DFT results

DFT-PBEsol run on Li2InGa4 (C2/m, No. 12) finished: ρ = 5.402 g/cc, average nearest-neighbour interatomic distance = 2.616 Å, lattice parameter a = 9.708 Å, b = 5.642 Å, unit cell dimension c = 5.444 Å, conventional unit cell angle β = 122.8 deg
GFN1-xTB (tight binding) run on Al5B2P2As5 (R3m, No. 160) finished: volume = 19.0 Å^3/atom
PET-OMAD-S (machine-learned potential) run on Ti8W (I4/mmm, No. 139) (remark: without LO-TO splitting) finished: ω_max(Γ) = 237 cm^-1
DFT-PBEsol run on UAgGa (P63/mmc) finished: magnetic moment = 0.94 μB/atom
DFT (LDA) run on Ca5PdCd4 (P4/mmm, No. 123) finished: volume = 24.1 Å^3/atom
WC run on ordered CdS0.5Se0.5 (R-3m, No. 166), +4.5% shear strain between [1-100] and [11-20] finished: calculated band gap = 0.00 eV
AM05 run on Sc4CoAu2Ga (R-3m, No. 166) (remark: doubtful: it includes the strain energy of another functional's geometry) finished: formation energy = -0.61 eV per atom
MACE-MPA-0 (machine-learned potential) run on ordered Ge1.25Si1.75C (Pm, No. 6), +2% uniaxial strain along [001] finished: volume = 15.7 Å^3/atom
hybrid DFT (HSE06) run on NaAgTa2N4 (P1) finished: total-energy difference E − E(ordered I-4) = 1.037 meV per atom
optB88-vdW run on HfTa2AlC4 (P-1, No. 2) finished: D(E) averaged from about 0.4 eV below to about 0.4 eV above EF = 0.194 states/eV per atom
PET-OMat-S (machine-learned potential) run on YPdAs2 (P4/nmm) finished: bulk modulus B0 = 86 GPa
DFT-PBEsol run on La2NBi (P4/nmm) finished: D(E) averaged from about 0.2 eV below to about 0.2 eV above EF = 0.143 states/eV per atom